Ac1 Cs3 La2 Se6 (C2/m); r2SCAN+rVV10; mean Bader basin volume (Cs) 39.6 Å³; mean Bader basin volume (La) 22.7 Å³; mean Bader basin volume (Ac) 26.2 Å³; mean Bader basin volume (Se) 41.4 Å³